4H-SiC in P6₃mc, F incorporated on the C sublattice paired with a Si antisite on the C site, 4H polytype, charge 0, spin 1/2, on the quasi-cubic site of C and the quasi-cubic site of C, about C1 symmetry, nucleus: Si with 3 C at 1.86 to 1.88 Å, with the most spin by HSE -> Voronoi spin population of the atom 0.414 electrons, integrated s spin density inside the atomic PAW sphere 0.047 electrons, local p-channel spin population (PAW-sphere projection) 0.168 electrons, Nd↑ − Nd↓ in the atom's PAW sphere 0.004 electrons
ordered Hf₀.₅Zr₀.₅O₂ in Pc, W incorporated on the Hf sublattice paired with a H interstitial, polar orthorhombic phase, Hf and Zr in alternate (001) planes, charge -1, spin 1, about C1 symmetry, nucleus: Hf with 7 O at 2.04 to 2.28 Å, 3.34 Å from the atom with the most spin by HSE -> Voronoi spin population of the atom 0.006 electrons, Nd↑ − Nd↓ in the atom's PAW sphere 0.005 electrons